Q: What does DFT-r2SCAN give for hexagonal LuCuSi (space group P6̄m2)?
A: The ρ is 8.52 g/cc, the energy above the convex hull of competing phases is 32 meV per atom, the cohesive energy is 4.95 eV/atom and the DOS at EF is 0.43 per eV per atom.